Simulation summary

Ga4SnSb2Se [I-42m, #121], vanadium-on-Ga substitution
functional: the study of a defect (r2SCAN+rVV10, against HSE06's band edges)
formation energy of the defect with the Fermi level at mid-gap, under growth conditions that favour it: 2.21 eV

cation-ordered orthorhombic zinc titanium nitride, Sc-on-Ti substitution (ScTi)
functional: the study of a defect (r2SCAN, against HSE06's band edges)
formation energy of the defect with the Fermi level at mid-gap, under growth conditions that favour it: 1.19 eV

ordered Mg0.25Cd0.5Zn0.25Se [I-4, #82], Tl-on-Mg substitution (TlMg)
functional: the study of a defect (r2SCAN+rVV10, against HSE06's band edges, with one trapped carrier's self-interaction removed)
formation energy of the defect with the Fermi level at mid-gap, under growth conditions that favour it: 0.28 eV
defect formation energy at mid-gap on the lowest-energy site under the most favorable growth conditions: 0.28 eV

CuBe2GaS4 [I-42m, #121], Li-on-Be substitution (LiBe)
functional: the study of a defect (r2SCAN, against HSE06's band edges, with one trapped carrier's self-interaction removed)
formation energy of the defect with the Fermi level at mid-gap, under growth conditions that favour it: -0.41 eV